Simulation summary

At the SevenNet-l3i5 (machine-learned potential) level, a neutral B vacancy in AlB2-type HfB2 (space group P6/mmm) (24-atom cell, B-rich) shows a ΔE_f of 2.03 eV.
At the SevenNet-l3i5 (machine-learned potential) level, a neutral Al vacancy defect (Vac(Al)) (6-fold site) in InGaAl₂O₆ (space group Cm) (relative to the pure elements, supercell of 30 atoms) shows a ΔE_f of 11.70 eV.
According to r²SCAN, a neutral Mg vacancy defect (Vac(Mg)) in KMgBi (space group P4/nmm) (relative to the pure elements, supercell of 24 atoms) has a ΔE_f of 2.26 eV.
At the MACE-MPA-0 (machine-learned potential) level, a neutral interstitial Li atom (Liᵢ) in wurtzite ZnS (space group P6₃mc) (zinc-rich, 36 atoms/cell) shows a ΔE_f of -0.70 eV.
According to GGA-PBE, a neutral H interstitial in Mg3NP (space group Pnma) (40-atom cell, from the pure elements) has a ΔE_f of 1.59 eV.
At the r2SCAN+rVV10 level, a neutral Te vacancy defect (Vac(Te)) (next to 6 Bi) in Pb₂Bi₂Te₅ (space group P-3m1) (relative to the pure elements, supercell of 36 atoms) (remark: doubtful) shows a ΔE_f of 1.99 eV.
According to optB88-vdW, a neutral Au vacancy defect (Vac(Au)) in SrAu₂O₄ (space group I4₁/a) (relative to the pure elements, supercell of 28 atoms) (remark: doubtful: it includes the strain energy of another functional's geometry) has a ΔE_f of 4.30 eV.
According to GGA-PBEsol, a neutral Se interstitial in Sc2O2Se (space group I4/mmm) (25-atom cell, from the pure elements) has a ΔE_f of 0.47 eV.
According to TPSS, a neutral H vacancy defect (Vac(H)) (site 2 of 4) in gamma-AlH₃ (aluminum-rich, 48 atoms/cell) (remark: doubtful: it includes the strain energy of another functional's geometry) has a ΔE_f of 1.42 eV.
According to MACE-MPA-0 (machine-learned potential), a neutral Ge vacancy (site 3 of 3) in CaGe2O5 (space group P-1) (32-atom cell, from the pure elements) (remark: doubtful) has a ΔE_f of 10.93 eV.
At the GGA-PBE level, a neutral C vacancy defect (Vac(C)) (site 4 of 4) in GeSi₃C₄ (space group P3m1) (relative to the pure elements, supercell of 32 atoms) shows a ΔE_f of 3.88 eV.
According to PET-OMat-S (machine-learned potential), a neutral Nb vacancy defect (Vac(Nb)) in Cu₃NbSe₂S₂ (space group Cmm2) (relative to the pure elements, supercell of 32 atoms) has a ΔE_f of 5.36 eV.
At the PW91 level, a neutral Hf vacancy defect (Vac(Hf)) in a sheet of HfSSe (relative to the pure elements, supercell of 36 atoms) (remark: doubtful: it includes the strain energy of another functional's geometry) shows a ΔE_f of 7.66 eV.
At the GGA-PBE level, a neutral interstitial H atom (Hᵢ) in HfZrCrN₃ (space group P3m1) (relative to the pure elements, supercell of 24 atoms) shows a ΔE_f of 1.53 eV.
At the DFT-LDA level, a neutral W-on-Te antisite defect (W(Te)) in a sheet of WSeTe (supercell of 36 atoms at an in-plane biaxial strain of +1.2%, chemical potentials of the pure elements) (remark: doubtful: it includes the strain energy of another functional's geometry) shows a ΔE_f of 5.16 eV.
At the optB88-vdW level, a neutral In-on-Ga antisite in In3GaN4 (space group Pm) (32-atom cell, from the pure elements) (remark: doubtful: it includes the strain energy of another functional's geometry) shows a ΔE_f of 1.02 eV.
At the GGA-PBE level, a neutral vanadium-on-Co antisite defect in VCoSi (space group F-43m) (relative to the pure elements, supercell of 24 atoms) shows a ΔE_f of 4.14 eV.
According to PET-OMAD-S (machine-learned potential), a neutral interstitial Cu atom (Cuᵢ) in SiGe (space group C2/m) (-1% biaxial strain in the (11-20) plane (cubic {110}), 36-atom supercell, Si-rich conditions) has a ΔE_f of 1.54 eV.
At the GGA-PBE level, a neutral interstitial B atom (Bᵢ) in TiZr₂N₃ (space group P-3m1) (relative to the pure elements, supercell of 24 atoms) shows a ΔE_f of 4.16 eV.
At the PBE+D3 level, a neutral Se vacancy defect (Vac(Se)) (site 2 of 3) in Ga₄Se₃S (space group P3m1) (32-atom supercell at +2% equibiaxial strain parallel to (0001), pure elements as reservoirs) (remark: doubtful: it includes the strain energy of another functional's geometry) shows a ΔE_f of 3.00 eV.
At the GGA-PBEsol level, a neutral Zr-on-Hf antisite defect (Zr(Hf)) in HfZrN₂ (space group P-6m2) (36-atom supercell at -1.2% equibiaxial strain parallel to (0001), pure elements as reservoirs) (remark: doubtful) shows a ΔE_f of 0.09 eV.
At the GGA-PBE level, a neutral Pb-on-Nb antisite in BaPbNb2O6 (space group Fm-3m) (30-atom cell, from the pure elements) (remark: doubtful: it includes the strain energy of another functional's geometry) shows a ΔE_f of 5.10 eV.
At the GGA-PBE level, a neutral Zr vacancy defect (Vac(Zr)) in rock salt ZrN (space group Fm-3m) (zirconium-rich, 32 atoms/cell) shows a ΔE_f of 3.00 eV.
At the r²SCAN level, a neutral Zr-on-Hf antisite defect (Zr(Hf)) in Hf₂ZrSnO₈ (space group Fmm2) (relative to the pure elements, supercell of 24 atoms) (remark: doubtful) shows a ΔE_f of 0.30 eV.